Simulation summary

r2SCAN on HSE06 geometries run on alpha-Al2O3 in R-3c, Os on Al's site, charge -2, spin 1/2, about C1 symmetry, nucleus: Os with 6 O at 2.08 to 2.39 Å, part of the defect and with the most spin (remark: transition-metal guests' couplings missed their lab check; this charge is never the stable one; the orbital term is left out, and may be large; the isotropic part lacks core polarization; in a test radical the isotropic part was over 25% off the all-electron value) finished: ¹⁸⁹Os anisotropic hyperfine parameter b (A∥ = a + 2b) = 43.9 MHz
HSE06 hybrid DFT run on rutile germanium oxide in P42/mnm, tetragonal, Os dopant on a Ge site (Os_Ge), charge 0, spin 1, about D2h symmetry, nucleus: Os with 6 O at 1.95 to 1.97 Å, part of the defect and with the most spin (remark: transition-metal guests' couplings missed their lab check; the orbital term is left out, and may be large; the isotropic part lacks core polarization; in a test radical the isotropic part was over 25% off the all-electron value) finished: ¹⁸⁹Os anisotropic hyperfine parameter b (A∥ = a + 2b) = 43.9 MHz
HSE06 hybrid DFT run on rutile TiO2 in P42/mnm, Os on Ti's site, charge 0, spin 1, about D2h symmetry, nucleus: Os with 6 O at 1.95 to 2.01 Å, part of the defect and with the most spin (remark: transition-metal guests' couplings missed their lab check; the orbital term is left out, and may be large; the isotropic part lacks core polarization; in a test radical the isotropic part was over 25% off the all-electron value) finished: ¹⁸⁹Os anisotropic hyperfine parameter b (A∥ = a + 2b) = 40.5 MHz